Q: What does PBEsol on HSE06 geometries give for a Na substitutional on Mg neighboring a Ti substitutional on Mg in MgO [Fm-3m] (charge -1, spin 1, about C2v symmetry, nucleus: Na with 6 O at 2.21 to 2.23 Å, part of the defect, 2.96 Å from the atom with the most spin)?
A: The ²³Na quadrupolar coupling constant C_Q is 0.36 MHz and the local spin population from Voronoi analysis is 0.005 electrons.

Task: estimate the r2SCAN result for an H atom (of a hydroxyl; nearest O at 1.002 and 1.62 Å; its O has Ga at 1.84 Å (which has 4 O), Ga at 1.95 Å (4 O)) at an O vacancy holding two H (charge +2; as one H on metal and a hydroxyl; the missing O was bonded to 3 Ga; nearest metals Ga at 1.8 Å, Ga at 2.1 Å, Ga at 2.1 Å, Ga at 3.1 Å and Ga at 3.6 Å) in amorphous InGaO_x (In/Ga = 1/5) (remark: such values missed their lab check, which had only other elements; a learned potential made the glass).
Answer: ²H NMR quadrupolar coupling parameter C_Q 0.183 MHz and η (EFG) 0.11

Task: estimate the HSE06 on r2SCAN geometries result for α-Ga2O3 (R-3c) with Ce on 6.25% of the Ga sites (2.6×10²¹ cm⁻³) (periodic array of neutral dopants, at the undoped r2SCAN lattice, no spin-orbit coupling) (remark: not checked against measurements).
Answer: magnetic moment per dopant atom 1 Bohr magnetons, magnetic moment of the cerium atom 0.93 Bohr magnetons and local magnetic moment on the neighbors of Ce -0.02 Bohr magnetons

Task: estimate the transition-state theory on RPBE//r2SCAN+rVV10 result for the etch step *OH + *OH → *O + H2O(g) (H2O forming from OH and a neighbouring OH; once the site has reacted with 2 HBr) on bare bixbyite Y2O3(111) (1.94 nm² cell) (remark: not checked against measurements; the initial surface may have a lower form; the products lie above the transition state; the saddle may be that of another motion).
Answer: log10 of the barrier-crossing rate constant in s⁻¹ at 25 °C -19.8, log10 of the barrier-crossing rate constant in s⁻¹ at 250 °C -5.5 and log10 of the barrier-crossing rate constant in s⁻¹ at 600 °C 2.0